DFT-r2SCAN gives Na7CaTi8Te16 (P-3m1) a volumetric mass density of 5.04 g/cm3, an energy relative to the most stable decomposition products of 10 meV per atom, an energy of cohesion of 3.63 eV/atom and a N(E<sub>F</sub>) of 0.27 per eV per atom.
r²SCAN+rVV10 gives the lanthanum cobalt sulfide La<sub>2</sub>Co<sub>2</sub>S<sub>5</sub> (P-4m2) a volumetric mass density of 4.60 g/cm3, an energy relative to the most stable decomposition products of 82 meV per atom and an energy of cohesion of 5.31 eV/atom.